DFT results

Calculations on In3AlN3Sb in Pm with PET-OMat-S (machine-learned potential) yield an enthalpy of formation of -0.1 eV per atom.